The initial uptake of bis(ethylbenzene)molybdenum after the inhibitor pyridine (100 Pa; a full layer wherever it stays) on clean Mo(110) vs. amorphous SiO<sub>2</sub> with 4.1 OH/nm² (precursor gas at 10 Pa) was studied in transition-state theory on rev-vdW-DF2//r2SCAN+rVV10 (no better than guessing on published processes) (remark: this method missed its lab check on sticking probabilities; first steps on ideal surfaces, not a film's selectivity; one patch of a glass that a learned potential made; the limits are for a further step that takes 1 s or no time; the slab has a lower form; this approach missed its lab check on selectivity; uptake on Mo(110) may be too high; uptake on SiO2 is rough), where its lower limit of log10 of the uptake rate on Mo(110) over that on SiO2 (150 °C) equals -12.5, its lower limit of log10 of the uptake rate on Mo(110) over that on SiO2 (250 °C) equals -10.1, its lower limit of log10 of the uptake rate on Mo(110) over that on SiO2 (350 °C) equals -8.5, its upper limit of log10 of the uptake rate on Mo(110) over that on SiO2 (150 °C) equals -10.1, its upper limit of log10 of the uptake rate on Mo(110) over that on SiO2 (250 °C) equals -5.6 and its upper limit of log10 of the uptake rate on Mo(110) over that on SiO2 (350 °C) equals -2.5.

Within LAK + defect scattering theory, Cl on Ni's site in NiAl in Pm-3m (remark: not checked against measurements) is found to have a residual resistivity in the dilute limit of 15.4 μΩ cm per at.%.

The reaction [CHO2]* + Mo(CO)6 → [CHO2]Mo(CO)5* + CO at a full inhibitor layer of HCOOH (bound by HCOOH + OH* → CHO2* + H2O; 4.1 per nm²), less one molecule per cell, on amorphous SiO<sub>2</sub> with 4.1×10¹⁴ OH/cm² (1.45 nm² supercell) was studied in ωB97M-V//r2SCAN+rVV10 (remark: not checked against measurements; one patch of a glass that a learned potential made; the slab has a lower form), where its reaction energy (from the separated reactants to the adsorbed products) equals -0.04 eV and its reaction energy (from the separated reactants to the separated products) equals 0.12 eV.

Within DD-PBE0, interstitial O in amorphous In-Zn oxide (In:Zn = 2:1) (at a site where it rests at charge 0 as a peroxide ion, with O bonded to In at 2.22 Å, In at 2.25 Å, and O bonded to In at 2.22 Å, In at 2.31 Å, Zn at 2.40 Å) (remark: a learned potential made the glass; not checked against measurements, and a related check on crystals missed; one site in one model) is found to have a transition level below conduction band (0/-2) of 0.86 eV and a transition level above valence band (0/-2) of 1.77 eV.

Within ωB97M-V//ωB97X-D3(BJ), the gas-phase ion-pair formation e⁻ + GeCl3(O2CH) → GeCl2(O2CH)⁺ + Cl⁻ + e⁻ (remark: not checked against measurements) is found to have a thermochemical threshold energy at 0 K of 7.77 eV.

Within rev-vdW-DF2 with HSE06 band edges, Si on the Nb site in ζ-Nb<sub>2</sub>O<sub>5</sub> (using elemental reference phases for the atomic chemical potentials) (remark: not checked against measurements) is found to have a formation energy with Fermi level in mid gap of 2.73 eV and a most stable charge with Fermi level in mid gap of -1 e.

Within RPBE on rescaled r2SCAN geometries, B<sub>i</sub> migration in TiSi<sub>2</sub> in Fddd (remark: not checked against measurements) is found to have a migration barrier for diffusion in three dimensions (without zero-point energy) of 1.84 eV and a migration barrier for diffusion in three dimensions (with zero-point energy from r2SCAN) of 1.81 eV.

Within B2GP-PLYP-D3(BJ)//ωB97X-D3(BJ), the ionizing collision of an electron with a free SnCl<sub>2</sub>Br molecule producing SnCl<sub>2</sub> + Br⁺ + 2e (remark: not checked against measurements) is found to have a thermochemical threshold energy at 0 K of 12.95 eV.

gaseous MoMe5 (name: pentamethylmolybdenum) was studied in r2SCAN-D4//ωB97X-D3(BJ) (remark: not checked against measurements), where its vertical ionization energy equals 6.94 eV, its adiabatic ionization energy (the cation is rearranged) equals 6.54 eV, its vertical electron affinity equals 0.03 eV, its adiabatic electron affinity equals 0.97 eV and its anion vertical detachment energy equals 2.12 eV.

Within harmonic transition-state theory on optB88-vdW//rev-vdW-DF2, the reaction NH2* → NH* + H* on Mo(110) precovered with 12.5 NH per nm² (1.12 nm² cell) (remark: the same calculation in rev-vdW-DF2 missed its lab check on clean surfaces' barriers; the layer rearranges into a higher form than its reference, and a lower one may exist; the barrier may be too high, as the path starts above the reactants' lowest state) is found to have a log10 of the backward rate constant in s⁻¹ (300 °C, per site at unit coverages) of 1.1.

Hf2Pd in Fd-3m (r2SCAN structure) was studied in r2SCAN + Boltzmann transport with a constant mean free path (remark: not checked against measurements; it has a gap, or nearly one, in some functional, so may be no metal), where its transverse orbital magnetoresistance Δρ/ρ (averaged over three axes, with field times mean free path at 100 T nm) equals 2.6 %, its transverse orbital magnetoresistance Δρ/ρ (averaged over three axes, with field times mean free path at 1000 T nm) equals 59 %, its longitudinal orbital magnetoresistance Δρ/ρ (averaged over three axes, with field times mean free path at 100 T nm) equals 1.2 % and its longitudinal orbital magnetoresistance Δρ/ρ (averaged over three axes, with field times mean free path at 1000 T nm) equals 13 %.

gaseous LaHCl2 (name: dichlorohydridolanthanum) was studied in binary-encounter-Bethe (BEB) theory on Hartree-Fock orbitals with an ωB97M-V threshold (remark: not checked against measurements; Hartree-Fock's electronic state may differ from DFT's), where its total electron-impact ionization cross section at 10 eV equals 0.0821 Å², its total electron-impact ionization cross section at 12 eV equals 0.530 Å², its total electron-impact ionization cross section at 15 eV equals 2.65 Å², its total electron-impact ionization cross section at 20 eV equals 5.77 Å², its total electron-impact ionization cross section at 30 eV equals 9.22 Å² and its total electron-impact ionization cross section at 50 eV equals 11.9 Å².